Calculations on thermal ALD of TaN on N-terminated ε-TaN(10-11) from TaCl5, then (CH3)2NNH2 (doses: 10 Pa for 2 s then 100 Pa for 10 s, with 5 s purges) with a mean-field microkinetic model on RPBE//rev-vdW-DF2 (worse than guessing on published processes) (remark: this model missed its lab check; the model lacks some of a nitride's states, so a lack of growth may be false; saturation is unsure, as dense layers rebuild the surface; no growth of TaN; that may be false, as this functional puts deposition too far uphill; not yet steady) yield a net N growth per cycle at 300 °C of 0.00 atoms/nm² and a net Ta growth per cycle at 300 °C of -0.048 atoms/nm².